According to DFT (LDA), monoclinic Sr2Au2Sn (C2/m, no. 12) has a density of states within about 0.4 eV of the Fermi energy of 0.339 states/eV per atom.
According to HSE06+D3, a freestanding sheet of trigonal BSe (P-3m1, no. 164) (3 layers) has a valence band maximum below the vacuum level of 5.74 eV.
At the DFT-PBEsol level, a (0 1 0) slab of monoclinic TiCoNi4Al4 (Cm, no. 8) (6.1 Å film) shows an electron work function of 4.74 eV.
At the vdW-DF3-opt1 level, a neutral Hf vacancy (V_{Hf}) in tetragonal Hf2TiGe2 (P4/mbm, no. 127) (30-atom cell) shows a density of states within about 0.4 eV of the Fermi energy of 0.811 states/eV per atom.
According to r2SCAN-L, a neutral P vacancy (V_{P}) (site 3 of 4) in rhombohedral Au4InP10 (R3m, no. 160) (30-atom cell) has a density of states within about 0.4 eV of the Fermi energy of 0.262 states/eV per atom.
At the DFT-HSE06 level, the (0001) surface of NiCu2 (P-3m1) (6.1 Å film) shows a computed electronic band gap of 0.00 eV.
According to N12, the (110) surface of Y2ZnAl (P4/mmm) (5.0 Å film) has an electron work function of 3.07 eV.
At the DFT-HSE06 level, alpha-YSF (P4/nmm, no. 129) shows a computed direct band gap of 2.237 eV.
At the r2SCAN+D3(BJ)-ATM+SOC level, a substitutional Zn impurity at the Al site (Zn_{Al}) (13-fold site) in cubic Ti6Ir7Al16 (Fm-3m, no. 225) (1 in 16) shows a substitutional energy of 1.14 eV.
At the HSEsol level, the (100) surface of TiNb7 (I4/mmm) (11.5 Å film) shows a computed electronic band gap of 0.00 eV. Measurements on bulk Nb0.875Ti0.125 (alloy, Im-3m) find a band gap of 0 eV (a metal, no gap).
According to DFT-PBEsol, the (10-10) surface of Bi2SbTe (R-3m) (8.0 Å film) has an electron work function of 4.33 eV.
At the SevenNet-l3i5 (machine-learned potential) level, monoclinic Nb2WCu2Al4 (Cm, no. 8) shows a volume per atom of 15.4 Å^3/atom.
According to HSE12s, a (1 0 0) slab of tetragonal YTe2 (P4/nmm, no. 129) (11.0 Å film) (remark: doubtful) has a density of states within about 0.2 eV of the Fermi energy of 0.379 states/eV per atom.
According to DFT-PBEsol, a substitutional Sn impurity at the As site (Sn_{As}) in trigonal In2Ga2N3As (P3m1, no. 156) (1 in 4) (remark: doubtful) has a density of states within about 0.4 eV of the Fermi energy of 0.114 states/eV per atom.
According to DFT-HSE06, a (0 0 1) slab of tetragonal Ni4Al (I4/m, no. 87) (7.1 Å film) has an electron work function of 4.56 eV.
At the DFT-HSE06 level, a (1 0 0) slab of orthorhombic BeZn2Te3 (Imm2, no. 44) (6.3 Å film) shows a computed direct band gap of 2.657 eV.
At the HSEsol+SOC level, a (1 0 0) slab of tetragonal Au2AgIn (I-4m2, no. 119) (10.2 Å film) shows an electron work function of 4.49 eV.
At the DFT-HSE06 level, a (1 1 0) slab of tetragonal TaNb2W3 (P4/mmm, no. 123) (6.8 Å film) (remark: doubtful: it includes the strain energy of another functional's geometry) shows a specific surface energy of 3.21 J/m2.
According to DFT (LDA), the (100) surface of AgPSe (Pnma) (12.3 Å film) has an electron work function of 4.75 eV.
At the HSE06+D3 level, a freestanding sheet of orthorhombic HfSnS4 (Pmc21, no. 26) (3 layers) shows an E_vac − E_CBM of 6.02 eV.
According to DFT (LDA), a (1 0 1) slab of tetragonal Nb5Te4 (I4/m, no. 87) (10.3 Å film) has an electron work function of 4.18 eV.
According to DFT-r2SCAN, a (1 0 1) slab of tetragonal Ba4Mg3 (I4/mmm, no. 139) (4.2 Å film) (remark: doubtful: it includes the strain energy of another functional's geometry) has a specific surface energy of 0.50 J/m2.
At the DFT-PBEsol level, tetragonal Ca2Pd3AuAs4 (P-4m2, no. 115) (remark: doubtful: it relaxed to a cell whose proportions differ from the given one's by over 8%) shows a density of states within about 0.4 eV of the Fermi energy of 0.352 states/eV per atom.
At the HISS level, a sheet of YSI (Pmmn) (2 layers) shows an E_vac − E_CBM of 3.51 eV.
At the DFT-r2SCAN level, a slab cut parallel to the (001) plane of CoPt (about 7 Å thick, with Pd for the outermost Pt) shows a density of states within about 0.2 eV of the Fermi energy of 0.936 states/eV per atom, a spin polarization near the Fermi level of -64.93 % and a maximum spin magnetic moment on a single atom of 2.037 μB.
At the DFT-HSE06 level, a neutral Zr vacancy (Vac_{Zr}) in trigonal Hf3Zr3VBi2 (P31m, no. 157) (27-atom cell) (remark: doubtful: the average over energy may be far from the value at the Fermi level itself, and can even change the other way) shows a density of states within about 0.4 eV of the Fermi energy of 0.548 states/eV per atom.
At the AM05 level, monoclinic Cd2Ge2PBiAs2 (C2, no. 5) (remark: doubtful: it includes the strain energy of another functional's geometry) shows a formation energy from the elements of 0.03 eV per atom.
At the PET-OMat-S (machine-learned potential) level, Mg3Se2Te (Cc) shows a Hill shear modulus of 13.86 GPa, a Young's modulus (Voigt–Reuss–Hill average) of 37.23 GPa, a ν (Hill average) of 0.343, an aggregate compressional wave velocity VP of 4.137 km/s, a polycrystalline transverse sound velocity of 2.023 km/s and a θD from elastic constants of 219.5 K.
At the DFT-r2SCAN level, a neutral Ca vacancy (V_{Ca}) in rhombohedral Ca2Rh3As (R-3m, no. 166) (24-atom cell, from the pure elements) shows a formation enthalpy of 2.23 eV.
According to DFT-PBEsol, tetragonal MgLa2Al (P4/mmm, no. 123) has a density of states within about 0.2 eV of the Fermi energy of 0.939 states/eV per atom and a ⟨vF⟩ of 2.768 10⁵ m/s.
According to HISS, a neutral W vacancy (6-fold site) in W3B2 (P4/mbm) (30-atom cell) has a density of states within about 0.4 eV of the Fermi energy of 0.310 states/eV per atom.
At the HLE17 level, a substitutional Si impurity at the As site (Si_{As}) in hexagonal LuPtAs (P63/mmc, no. 194) (8.33% Si) shows a density of states within about 0.4 eV of the Fermi energy of 0.245 states/eV per atom.